Simulation summary

With PET-OMat-S+D3(BJ) (machine-learned potential), we obtain for KCaI2Br (space group Cmcm) a formation energy of -2.00 eV/atom.

With MACE-MPA-0 (machine-learned potential), we obtain for CaMgTl2BrCl5 (space group P1) a formation energy of -1.76 eV/atom.

Calculations on MoVTe4 (space group P-6m2) with DFT-HSE06 (remark: doubtful: it includes the strain energy of another functional's geometry) yield a formation energy of -0.39 eV/atom.

With LAK, we obtain for K2TeO4 (space group I4/mmm) (remark: doubtful: it includes the strain energy of another functional's geometry) a formation energy of -1.65 eV/atom.

Calculations on Ag4Cu (space group Immm) with DFT-HSE06 yield a formation energy of 0.05 eV/atom.

Calculations on Hf2Ta2CN2 (space group Imm2) with r2SCAN+SOC yield a formation energy of -1.16 eV/atom.

With DFT-r2SCAN, we obtain for CaCu2Ge2 (space group I4/mmm) a formation energy of -0.41 eV/atom.

Calculations on Ge4S5Te3 (space group P3m1) with rVV10 yield a formation energy of -0.12 eV/atom.

Calculations on Bi3SbTe4Br4 (space group Cm) with r2SCAN+D3(BJ) yield a formation energy of -0.58 eV/atom.

With r2SCAN+D3(BJ)-ATM, we obtain for K2Li2SnTe4 (space group C222) a formation energy of -0.92 eV/atom.

Calculations on HfZrRh6 (space group P4/mmm) with DFT-HSE06 yield a formation energy of -0.91 eV/atom.

With DFT-HSE06, we obtain for LaMnFeSi2 (space group I-4m2) a formation energy of -0.54 eV/atom.

Calculations on SrCa2Te3 (space group P-3m1) with DFT-r2SCAN yield a formation energy of -1.96 eV/atom.

With optPBE-vdW, we obtain for Nb6PdAu (space group Pm-3) a formation energy of -0.12 eV/atom.

With RPA@r2SCAN, we obtain for GeSi3C4 (space group P-4m2) a formation energy of -0.19 eV/atom.

With PET-OMat-S (machine-learned potential), we obtain for Ti2NiSi2 (space group P4/mbm) a formation energy of -0.76 eV/atom.